Computed values

Crystal & Symmetry & System & Method & Remark & Defect formation energy [eV] \\
\hline
orthorhombic Y4Au3Zn & Pmm2 & neutral interstitial Zn, 32-atom cell, from the pure elements & PBEsol & - & 0.65 \\
triclinic Y2Zr2N3 & P-1 & neutral N vacancy defect (next to 3 Y and 3 Zr), 35-atom cell, from the pure elements & HSE06 & doubtful: it includes the strain energy of another functional's geometry & 4.23 \\
ZrTaW14 & Cmmm & neutral W vacancy (site 3 of 6), 32-atom cell, from the pure elements & HSE06 & doubtful: it includes the strain energy of another functional's geometry & 3.70 \\
La3Pd4 & P21/m & neutral La vacancy (7-fold site), 28-atom cell, La-rich & r²SCAN+rVV10 & - & 2.95 \\
Ca2NBr & R-3m & neutral Ca vacancy, 28-atom cell, from the pure elements & PBEsol+D3(BJ) & doubtful: it includes the strain energy of another functional's geometry & 5.74 \\
trigonal Hf3PtSe8 & P-3m1 & neutral Se vacancy defect (site 4 of 4), 36-atom cell, from the pure elements & HSE06+D3(BJ) & doubtful: it includes the strain energy of another functional's geometry & 4.42 \\
InAlPSb & P21/m & neutral P-on-Sb antisite, 32-atom cell, from the pure elements & MS0 & doubtful: it includes the strain energy of another functional's geometry & 0.08 \\
monoclinic Ta2Nb4C3 & Cm & neutral Nb vacancy defect (site 3 of 4), 27-atom cell, from the pure elements & PET-OMat-S (machine-learned potential) & - & 4.28 \\
cubic TaIr7 & Fm-3m & neutral C interstitial, 32-atom cell, Ta-rich & OFR2 & doubtful: it includes the strain energy of another functional's geometry & 2.05 \\
orthorhombic FeAs2O & Pmc2_1 & neutral As vacancy defect (4-fold site), 32-atom cell, from the pure elements & rVV10 & - & 0.90 \\
monoclinic KNa2PO3S & Cm & neutral K vacancy defect, 32-atom cell, from the pure elements & MACE-MPA-0 (machine-learned potential) & - & 2.32 \\
rhombohedral WPd4 & R-3m & neutral H interstitial, 35-atom cell, from the pure elements & r2SCAN & - & -0.10 \\
monoclinic Ca3Pt7Al2 & C2/m & neutral Pt vacancy defect (7-fold site), 36-atom cell, from the pure elements & MACE-MPA-0 (machine-learned potential) & - & 2.17 \\
orthorhombic ordered CdS0.5Se0.5 & Pmm2 & neutral Cd vacancy defect (site 2 of 6), 32-atom cell, from the pure elements & r²SCAN+rVV10 & - & 4.39 \\
tetragonal La3GaO & P4/mmm & neutral interstitial Ga, 25-atom cell, from the pure elements & MACE-MPA-0 (machine-learned potential) & - & 0.50 \\
HfZr2N & Immm & neutral N vacancy, 36-atom cell, from the pure elements & PBEsol & - & 4.55 \\
GaAl5Sb6 & R3 & neutral Sb-on-Ga antisite, 48-atom cell, from the pure elements & PBEsol & - & 1.54 \\
Ti6Al7 & R-3m & neutral Al vacancy (6-fold site), 52-atom cell, Ti-rich & SevenNet-l3i5 (machine-learned potential) & - & 0.66 \\
triclinic Cd3HgZn2Te6 & P1 & neutral Te vacancy defect (site 2 of 6), 36-atom cell, from the pure elements & r2SCAN & - & 1.98 \\
orthorhombic ordered Rb0.5Na2.5As & Immm & neutral Na vacancy defect (2-fold site), 32-atom cell, from the pure elements & PBEsol & - & 1.48 \\
orthorhombic Ga6PAs3Sb2 & C222 & neutral O interstitial, 24-atom cell, from the pure elements & HSE06 & doubtful: it includes the strain energy of another functional's geometry & -1.55 \\
tetragonal potassium magnesium chloride & P4/mbm & neutral K vacancy defect, 40-atom cell, from the pure elements & r²SCAN+rVV10 & - & 5.98 \\
YScNb2Ge2 & P4mm & neutral Ge vacancy (next to 4 Nb, 1 Sc and 4 Y), 24-atom cell, from the pure elements & r2SCAN & - & 3.92 \\
cubic CaMgAl4 & F-43m & neutral Mg-on-Al antisite defect, 48-atom cell, from the pure elements & r2SCAN & doubtful & 0.23 \\